alpha-quartz SiO2 (space group P3221), Ge on Si's site next to interstitial K, charge +1, atom: K with 9 O at 2.42 to 3.22 Å, 3 Si at 2.92 to 3.08 Å and 1 Ge at 3.07 Å, part of the defect
functional: PBEsol ΔSCF on r2SCAN geometries
remark: such values missed their lab check, which had only other elements
K 2p BE shift referenced to the K_i defect with charge +1: -0.05 eV